Computed values

Within r²SCAN, the (11-21) facet of hexagonal Zr2TaB6 (P6/mmm) (remark: on (11−21), next to B and Ta) is found to have an activation barrier Ea for H2(ads) dissociation calculated with the r2SCAN functional of 0.24 eV and an ETS for H2 dissociation in r2SCAN of -0.16 eV.

The (001) surface of Hf5MnZn4 (P4/mmm) was studied in r²SCAN (remark: on the Hf side of (001), next to Hf), where its activation barrier Ea for H2(ads) dissociation calculated with the r2SCAN functional equals 0.20 eV, its activation barrier Ea for dissociative adsorption of H2(g) calculated with the r2SCAN functional equals 0.009 eV, its final-state energy for H2 dissociation onto adjacent sites (r2SCAN) equals -1.43 eV and its ETS for H2 dissociation in r2SCAN equals 0.01 eV.

The (102) surface of ErZnAsO (P4/nmm) was studied in r²SCAN (remark: on (102), next to Er and O), where its activation barrier Ea for H2(ads) dissociation calculated with the r2SCAN functional equals 0.78 eV, its activation barrier Ea for dissociative adsorption of H2(g) calculated with the r2SCAN functional equals 0.642 eV, its final-state energy for H2 dissociation onto adjacent sites (r2SCAN) equals 0.63 eV and its ETS for H2 dissociation in r2SCAN equals 0.64 eV.

The (101) facet of tetragonal SmZn12 (I4/mmm) was studied in r²SCAN (remark: on the first side of (101), next to Sm and Zn), where its activation barrier Ea for H2(ads) dissociation calculated with the r2SCAN functional equals 0.70 eV, its activation barrier Ea for dissociative adsorption of H2(g) calculated with the r2SCAN functional equals 0.472 eV, its final-state energy for H2 dissociation onto adjacent sites (r2SCAN) equals -0.08 eV and its ETS for H2 dissociation in r2SCAN equals 0.47 eV.